Within r²SCAN+rVV10, the etch step CCl4(g) → CCl3 (on 2 Ti) + Cl (on 1 Ti), where the CCl3 is held only through its Cl, with no bond from its C to the surface (CCl4 breaking its C-Cl bond) on clean tetragonal SrTiO<sub>3</sub>(001) with TiO<sub>2</sub> as the outermost layer (A = 1.21 nm² per surface cell) (remark: the saddle may be that of another motion) is found to have an interatomic Cl-C distance in the activated complex (bond cleaved by the reaction) of 3.40 angstrom and a lower bound on the imaginary frequency of the first-order saddle point of 36 cm^-1.